## Na₃TmCl₆ (space group R3̄)
r2SCAN+rVV10 results
conduction-band density-of-states effective mass: 11 m_e
effective density of states at the conduction band edge at room temperature: 9.5e+20 cm⁻³
gap to the next-higher conduction band: 0.01 eV
effective mass of a hole (m*h): 6.3 m_e
hole density-of-states effective mass: 10 m_e
effective density of states in the valence band at room temperature: 8.1e+20 cm⁻³